Computed values

With hybrid DFT (HSE06), we obtain for Cs2RbK3At6 (Cm) a mixing energy relative to CsK₂At₃ and CsRb₂At₃ in the P3̄m1 structure of 0.904 meV/atom. Calculations on CsRbKAt₃ (C2/m) with hybrid DFT (HSE06) yield a mixing energy relative to CsK₂At₃ and CsRb₂At₃ in the P3̄m1 structure of 1.778 meV/atom.